Relaxed structures from a DFT study of Nb on Si's site at the C core of the 90° Shockley partial in SiC (F-43m)

They can include metastable forms and reference structures, such as a clean host or a free molecule. Learned potentials proposed many of the starting structures, and made any amorphous part.

The defect in the dipole's cell (C288NbSi287, charge -1), relaxed in r2SCAN:
576
Lattice="15.0888 -15.1411 0.0158 16.9147 15.1411 -0.0209 0 0 12.3218" pbc="T T T"
C 15.712 -12.927 0.021
Si 17.459 -12.288 0.019
C 12.064 -10.404 0.017
C 17.395 -10.403 0.011
Si 13.842 -9.774 0.015
C 8.448 -7.868 0.017
C 13.826 -7.878 0.009
Si 15.609 -7.254 0.007
Si 10.246 -7.23 0.006
C 15.641 -5.364 0.004
Si 22.663 -4.829 0.007
Si 6.6 -4.693 0.014
C 27.806 -2.874 0.036
C 6.524 -2.802 0.01
Si 2.871 -2.196 0.019
Si 14.034 -2.194 0
C 2.618 -0.309 0.042
C 14.296 -0.311 0.001
C 29.325 -0.322 0.007
Si 0.811 0.321 0.02
Si 27.482 0.277 0.038
Si 6.053 0.36 0.022
C 16.286 2.212 -0.006
C 27.274 2.19 0.013
Si 23.577 2.771 0.007
Si 29.05 2.834 0.004
Si 12.828 2.903 -0.003
C 18.16 4.73 -0.004
C 23.561 4.7 0.002
C 12.869 4.769 0.001
Si 19.96 5.346 -0.002
Si 25.365 5.348 0.003
Si 14.632 5.383 -0.001
C 9.338 7.241 -0.009
C 19.971 7.249 0
C 14.635 7.261 0.004
Si 11.097 7.867 0.015
Si 16.4 7.892 0
Si 21.758 7.887 0.004
C 11.064 9.735 0.037
C 16.359 9.779 0.001
C 21.731 9.79 -0.001
Si 12.805 10.39 0.016
Si 18.124 10.41 -0.002
C 18.028 12.299 -0.004
Si 14.442 12.928 0.006
Si 24.389 -2.364 0.055
C 24.412 -0.554 0.057
Si 10.916 0.503 0.137
Si 8.817 0.506 1.167
C 20.033 -10.373 1.532
C 16.489 -7.889 1.547
C 21.775 -7.89 1.534
Si 18.257 -7.26 1.543
Si 23.546 -7.293 1.545
C 18.279 -5.383 1.542
C 23.53 -5.448 1.55
C 7.55 -5.292 1.55
C 12.968 -5.343 1.548
Si 20.052 -4.774 1.541
Si 9.367 -4.656 1.51
Si 14.772 -4.725 1.545
C 20.124 -2.904 1.536
C 14.877 -2.834 1.545
C 9.409 -2.729 1.45
Si 16.697 -2.204 1.535
Si 11.338 -2.147 1.526
C 22.177 -0.486 1.531
C 16.942 -0.319 1.522
Si 18.785 0.299 1.494
Si 30.177 0.317 1.545
C 3.264 2.226 1.541
C 13.651 2.223 1.537
C 18.979 2.192 1.52
C 8.453 2.318 1.467
Si 20.826 2.782 1.519
Si 4.986 2.9 1.521
Si 10.204 2.949 1.523
Si 15.432 2.852 1.535
C 15.498 4.74 1.537
C 20.86 4.699 1.532
C 26.282 4.719 1.545
C 10.223 4.796 1.534
Si 6.7 5.397 1.506
Si 11.99 5.389 1.538
Si 17.28 5.367 1.535
C 11.987 7.252 1.547
C 17.292 7.26 1.539
C 22.672 7.253 1.545
Si 13.744 7.886 1.543
Si 19.073 7.889 1.538
C 13.706 9.763 1.547
C 19.04 9.787 1.539
Si 15.455 10.405 1.541
Si 20.819 10.431 1.538
C 15.362 12.29 1.537
Si 17.103 12.934 1.535
C 16.894 14.825 1.533
C 13.059 -12.926 1.564
Si 14.818 -12.294 1.562
C 14.743 -10.404 1.555
Si 11.156 -9.775 1.559
Si 16.508 -9.774 1.551
C 11.142 -7.864 1.55
Si 7.548 -7.225 1.56
Si 12.937 -7.242 1.551
Si 25.264 -4.784 1.603
C 3.824 -2.813 1.562
Si 21.899 -2.315 1.552
Si 26.922 -2.231 1.596
Si 5.609 -2.144 1.573
C 26.722 -0.391 1.601
C 5.339 -0.258 1.619
C 11.758 -0.297 1.587
Si 3.483 0.342 1.572
Si 13.502 0.331 1.555
C 24.495 2.26 1.578
Si 26.344 2.801 1.558
Si 22.666 5.325 1.552
C 25.201 -2.901 1.66
Nb 24.383 0.196 1.765
C 9.094 -0.275 2.894
Si 8.6 -2.101 3.023
Si 21.394 0.224 3.013
Si 7.582 2.945 3.016
C 7.583 4.798 3.041
C 15.72 -12.926 3.102
Si 17.468 -12.289 3.101
C 12.069 -10.402 3.099
C 17.398 -10.405 3.091
Si 13.846 -9.772 3.095
Si 19.152 -9.766 3.083
C 8.446 -7.872 3.099
C 13.828 -7.878 3.09
C 19.129 -7.897 3.082
Si 15.61 -7.254 3.087
Si 20.893 -7.284 3.078
Si 10.241 -7.221 3.087
C 15.642 -5.365 3.084
C 20.893 -5.434 3.082
C 10.257 -5.295 3.073
Si 22.659 -4.861 3.091
Si 12.081 -4.698 3.088
Si 17.427 -4.738 3.081
Si 6.651 -4.635 3.096
C 22.648 -3.05 3.097
C 17.525 -2.852 3.077
C 27.841 -2.89 3.107
C 12.162 -2.801 3.095
C 6.645 -2.668 3.096
Si 2.865 -2.198 3.096
Si 14.023 -2.188 3.087
Si 19.32 -2.232 3.071
C 2.629 -0.307 3.097
C 14.295 -0.305 3.107
C 19.552 -0.344 3.055
C 29.37 -0.319 3.093
Si 0.828 0.322 3.088
Si 10.867 0.349 3.09
Si 16.107 0.323 3.077
Si 27.535 0.289 3.073
C 21.695 2.137 3.075
C 11.018 2.239 3.057
C 16.291 2.213 3.07
C 27.287 2.197 3.097
C 5.826 2.349 3.072
Si 18.099 2.836 3.061
Si 29.059 2.84 3.086
Si 12.794 2.859 3.071
C 12.848 4.74 3.077
C 18.165 4.733 3.07
C 23.561 4.683 3.113
Si 25.367 5.341 3.088
Si 9.346 5.4 3.07
Si 14.621 5.368 3.076
Si 19.965 5.351 3.071
C 9.339 7.251 3.076
C 14.628 7.25 3.08
C 19.98 7.261 3.075
Si 11.102 7.865 3.085
Si 16.395 7.886 3.079
Si 21.774 7.904 3.081
C 11.079 9.723 3.101
C 16.357 9.774 3.079
C 21.762 9.83 3.077
Si 12.819 10.38 3.091
Si 18.121 10.408 3.078
C 18.024 12.297 3.075
Si 14.466 12.929 3.08
Si 6.016 0.499 3.221
Si 23.566 2.746 3.154
Si 24.313 -2.344 3.301
C 23.791 -0.622 3.929
Si 8.109 0.509 4.253
C 22.262 -0.526 4.455
Si 14.822 -12.295 4.645
C 14.744 -10.404 4.637
C 20.033 -10.368 4.632
Si 11.157 -9.774 4.636
Si 16.509 -9.773 4.632
C 11.142 -7.865 4.627
C 16.489 -7.888 4.628
C 21.779 -7.888 4.618
Si 18.258 -7.259 4.622
Si 23.548 -7.29 4.634
Si 7.545 -7.227 4.638
Si 12.937 -7.244 4.628
C 18.279 -5.384 4.622
C 23.546 -5.442 4.639
C 7.548 -5.296 4.636
C 12.969 -5.348 4.623
Si 20.052 -4.777 4.619
Si 9.363 -4.659 4.625
Si 14.772 -4.728 4.623
C 20.113 -2.911 4.619
C 3.806 -2.832 4.63
C 14.878 -2.84 4.621
C 9.401 -2.731 4.621
Si 21.881 -2.346 4.615
Si 26.966 -2.27 4.641
Si 16.691 -2.205 4.615
Si 5.574 -2.145 4.634
C 26.766 -0.377 4.601
C 16.929 -0.32 4.613
Si 13.438 0.343 4.643
Si 18.737 0.308 4.587
Si 30.203 0.317 4.623
C 3.258 2.227 4.631
C 13.639 2.224 4.615
C 18.957 2.201 4.603
C 8.442 2.318 4.551
Si 15.429 2.848 4.61
Si 20.792 2.805 4.597
Si 26.358 2.812 4.645
Si 4.982 2.906 4.625
Si 10.198 2.901 4.596
C 15.496 4.737 4.615
C 20.847 4.714 4.613
C 26.287 4.721 4.627
C 10.219 4.766 4.604
Si 22.654 5.338 4.633
Si 6.702 5.395 4.593
Si 11.985 5.377 4.617
Si 17.279 5.364 4.612
C 11.984 7.244 4.624
C 17.29 7.256 4.617
C 22.667 7.26 4.624
Si 13.745 7.875 4.622
Si 19.071 7.884 4.617
C 13.711 9.748 4.625
C 19.036 9.779 4.617
Si 15.459 10.4 4.622
Si 20.813 10.421 4.616
C 15.372 12.286 4.62
Si 17.113 12.932 4.619
C 16.924 14.826 4.619
C 13.061 -12.928 4.65
Si 25.304 -4.832 4.673
C 25.297 -2.997 4.724
Si 11.294 -2.151 4.651
C 5.166 -0.284 4.688
C 11.576 -0.267 4.693
Si 3.422 0.333 4.657
C 24.579 2.133 4.714
Si 25 0.229 4.976
C 7.827 -0.284 5.964
Si 21.467 0.241 6.024
Si 19.319 -2.227 6.144
Si 8.318 -2.137 6.096
C 19.598 -0.343 6.095
Si 16.091 0.323 6.146
Si 27.573 0.261 6.132
C 21.687 2.149 6.119
C 5.878 2.253 6.149
Si 18.088 2.839 6.144
Si 7.592 2.931 6.103
C 7.582 4.784 6.127
Si 9.348 5.382 6.144
C 15.72 -12.925 6.188
Si 17.465 -12.285 6.183
C 12.059 -10.41 6.18
C 17.4 -10.398 6.173
Si 13.84 -9.776 6.177
Si 19.152 -9.745 6.165
C 8.443 -7.876 6.179
C 13.823 -7.881 6.171
C 19.138 -7.874 6.163
Si 15.608 -7.254 6.168
Si 20.908 -7.26 6.158
Si 10.241 -7.236 6.167
C 15.639 -5.364 6.165
C 20.925 -5.39 6.161
C 10.27 -5.324 6.153
Si 22.701 -4.794 6.174
Si 6.599 -4.693 6.175
Si 12.087 -4.712 6.163
Si 17.426 -4.737 6.16
C 22.754 -2.915 6.171
C 27.848 -2.914 6.182
C 6.523 -2.802 6.172
C 12.19 -2.821 6.161
C 17.522 -2.849 6.157
Si 2.875 -2.197 6.183
Si 14.029 -2.195 6.161
C 2.628 -0.309 6.21
C 14.29 -0.312 6.161
C 29.375 -0.335 6.162
Si 0.829 0.322 6.192
Si 6.053 0.359 6.184
C 16.281 2.213 6.152
C 27.279 2.162 6.183
C 11.076 2.346 6.151
Si 23.545 2.752 6.192
Si 29.052 2.832 6.172
Si 12.828 2.901 6.156
C 18.157 4.732 6.154
C 23.551 4.684 6.172
C 12.869 4.768 6.159
Si 19.956 5.349 6.154
Si 25.354 5.334 6.164
Si 14.632 5.381 6.158
C 9.342 7.233 6.152
C 14.635 7.259 6.163
C 19.968 7.251 6.159
Si 11.105 7.848 6.173
Si 16.4 7.889 6.16
Si 21.756 7.888 6.162
C 11.084 9.704 6.198
C 16.361 9.775 6.163
C 21.729 9.791 6.158
Si 12.825 10.359 6.168
Si 18.126 10.408 6.16
C 18.032 12.296 6.161
Si 14.471 12.911 6.162
Si 24.525 -2.316 6.292
Si 10.917 0.502 6.297
C 25.083 -0.501 6.777
Si 8.817 0.504 7.327
C 26.592 -0.489 7.53
C 9.408 -2.73 7.612
C 22.129 -0.389 7.603
C 8.453 2.316 7.628
C 13.061 -12.932 7.726
Si 14.82 -12.295 7.725
C 14.742 -10.405 7.716
C 20.034 -10.372 7.693
Si 11.133 -9.802 7.718
Si 16.509 -9.772 7.712
C 11.13 -7.883 7.711
C 16.491 -7.886 7.707
C 21.776 -7.89 7.695
Si 12.929 -7.252 7.711
Si 18.261 -7.254 7.703
Si 23.547 -7.302 7.704
Si 7.544 -7.227 7.719
C 23.541 -5.459 7.708
C 12.962 -5.35 7.709
C 18.286 -5.374 7.7
C 7.549 -5.293 7.71
Si 20.062 -4.759 7.697
Si 9.366 -4.658 7.671
Si 14.767 -4.729 7.706
C 20.136 -2.877 7.687
C 3.824 -2.814 7.725
C 14.87 -2.836 7.706
Si 21.912 -2.281 7.688
Si 26.958 -2.329 7.727
Si 16.686 -2.205 7.695
Si 5.609 -2.145 7.736
Si 11.337 -2.149 7.688
C 11.758 -0.298 7.75
C 16.925 -0.319 7.684
Si 3.486 0.342 7.739
Si 13.502 0.331 7.718
Si 18.749 0.307 7.652
Si 30.178 0.313 7.705
C 3.267 2.227 7.705
C 13.651 2.223 7.698
C 18.961 2.197 7.68
Si 26.269 2.725 7.713
Si 20.798 2.798 7.677
Si 4.987 2.901 7.683
Si 10.205 2.945 7.684
Si 15.432 2.851 7.697
C 15.498 4.74 7.7
C 20.849 4.707 7.693
C 26.246 4.67 7.701
C 10.224 4.791 7.696
Si 22.655 5.332 7.711
Si 6.7 5.396 7.667
Si 11.992 5.38 7.701
Si 17.28 5.367 7.697
C 11.99 7.24 7.711
C 17.291 7.259 7.702
C 22.667 7.257 7.703
Si 13.746 7.877 7.707
Si 19.072 7.888 7.701
C 13.71 9.753 7.715
C 19.039 9.785 7.702
Si 15.458 10.398 7.706
Si 20.819 10.43 7.7
C 15.368 12.283 7.705
Si 17.106 12.93 7.701
C 16.893 14.822 7.701
Si 25.289 -4.845 7.767
C 25.26 -3.008 7.838
C 5.341 -0.258 7.783
C 24.376 2.111 7.777
Si 23.878 0.23 7.948
C 9.094 -0.276 9.055
Si 19.151 -9.765 9.243
C 13.823 -7.885 9.25
C 19.129 -7.895 9.242
Si 15.607 -7.257 9.247
Si 20.893 -7.282 9.236
Si 10.237 -7.227 9.247
C 15.64 -5.367 9.243
C 20.895 -5.427 9.236
C 10.255 -5.298 9.234
Si 22.662 -4.859 9.237
Si 12.079 -4.701 9.249
Si 17.426 -4.738 9.239
C 22.663 -3.038 9.219
C 17.524 -2.851 9.233
Si 19.315 -2.229 9.225
Si 8.6 -2.102 9.185
C 19.538 -0.34 9.206
C 29.278 -0.332 9.205
Si 16.107 0.323 9.246
Si 21.336 0.255 9.154
Si 27.406 0.266 9.173
C 11.019 2.238 9.22
C 16.29 2.212 9.236
C 21.662 2.15 9.237
C 27.251 2.169 9.232
C 5.827 2.348 9.234
Si 18.097 2.836 9.231
Si 29.037 2.821 9.234
Si 7.582 2.943 9.177
Si 12.794 2.857 9.235
C 12.849 4.738 9.242
C 18.164 4.732 9.235
C 7.583 4.795 9.201
Si 25.354 5.334 9.244
Si 9.346 5.394 9.23
Si 14.621 5.367 9.241
Si 19.963 5.35 9.238
C 9.339 7.243 9.236
C 14.627 7.251 9.248
C 19.979 7.26 9.24
Si 16.395 7.885 9.244
Si 21.772 7.907 9.242
C 16.355 9.773 9.247
C 21.761 9.831 9.238
Si 18.12 10.406 9.242
C 18.022 12.296 9.241
Si 14.453 12.92 9.238
C 15.72 -12.927 9.264
Si 17.468 -12.289 9.262
C 12.054 -10.418 9.256
C 17.397 -10.405 9.252
Si 13.836 -9.781 9.254
C 8.443 -7.877 9.257
Si 6.651 -4.635 9.257
C 27.832 -2.895 9.282
C 12.162 -2.803 9.257
C 6.646 -2.668 9.257
Si 2.863 -2.199 9.26
Si 14.022 -2.189 9.25
C 2.624 -0.308 9.262
C 14.296 -0.306 9.272
Si 0.82 0.322 9.254
Si 10.867 0.348 9.252
Si 23.531 2.772 9.3
C 23.546 4.694 9.268
Si 11.106 7.845 9.254
C 11.086 9.693 9.276
Si 12.816 10.367 9.26
Si 24.345 -2.355 9.36
Si 6.018 0.498 9.383
C 23.825 -0.519 9.7
Si 8.11 0.509 10.415
C 22.31 -0.531 10.511
Si 21.89 -2.356 10.741
C 8.443 2.318 10.712
C 13.043 -12.933 10.798
Si 14.81 -12.301 10.8
C 14.738 -10.409 10.795
C 20.031 -10.37 10.792
Si 11.155 -9.774 10.796
Si 16.505 -9.777 10.792
C 11.143 -7.866 10.787
C 16.486 -7.89 10.787
C 21.774 -7.893 10.777
Si 18.255 -7.261 10.782
Si 23.543 -7.294 10.789
Si 7.545 -7.226 10.797
Si 12.937 -7.244 10.788
C 18.277 -5.383 10.779
C 23.531 -5.448 10.791
C 7.549 -5.296 10.796
C 12.97 -5.348 10.784
Si 20.05 -4.778 10.775
Si 25.284 -4.831 10.82
Si 9.364 -4.659 10.786
Si 14.774 -4.728 10.784
C 25.245 -2.99 10.847
C 20.116 -2.905 10.763
C 3.806 -2.833 10.792
C 14.882 -2.84 10.782
C 9.402 -2.731 10.782
Si 26.921 -2.255 10.811
Si 11.295 -2.15 10.812
Si 16.698 -2.205 10.779
Si 5.574 -2.146 10.795
C 26.705 -0.358 10.763
C 5.165 -0.284 10.849
C 16.944 -0.321 10.779
Si 3.42 0.333 10.818
Si 13.439 0.343 10.807
Si 18.759 0.305 10.766
Si 30.133 0.312 10.772
C 3.257 2.226 10.791
C 13.64 2.224 10.779
C 18.962 2.198 10.774
C 24.562 2.169 10.82
Si 15.43 2.848 10.775
Si 20.796 2.797 10.778
Si 26.347 2.819 10.792
Si 4.981 2.905 10.785
Si 10.198 2.902 10.758
C 15.496 4.737 10.779
C 20.85 4.71 10.782
C 26.286 4.725 10.782
C 10.218 4.766 10.767
Si 22.652 5.348 10.794
Si 6.7 5.393 10.752
Si 11.985 5.376 10.784
Si 17.28 5.364 10.777
C 11.984 7.242 10.796
C 17.29 7.255 10.781
C 22.666 7.266 10.784
Si 13.742 7.88 10.79
Si 19.072 7.883 10.781
C 13.703 9.757 10.799
C 19.036 9.778 10.779
Si 15.452 10.405 10.787
Si 20.813 10.421 10.778
C 15.356 12.294 10.785
Si 17.099 12.934 10.78
C 16.88 14.826 10.768
C 11.576 -0.267 10.855
Si 24.914 0.284 10.897
C 7.827 -0.284 12.125
Si 21.605 0.205 12.232
Si 19.146 -9.752 12.325
C 19.128 -7.884 12.323
Si 20.895 -7.274 12.318
C 20.898 -5.416 12.319
C 10.273 -5.319 12.313
Si 12.091 -4.709 12.324
Si 17.429 -4.738 12.322
C 22.668 -2.987 12.317
C 12.194 -2.819 12.322
C 17.534 -2.85 12.317
Si 19.339 -2.23 12.309
Si 8.319 -2.136 12.257
C 19.656 -0.35 12.261
Si 16.101 0.322 12.311
C 21.733 2.132 12.29
C 5.878 2.253 12.309
C 11.075 2.348 12.313
Si 18.094 2.836 12.312
Si 7.591 2.932 12.264
C 7.582 4.786 12.287
Si 9.346 5.388 12.305
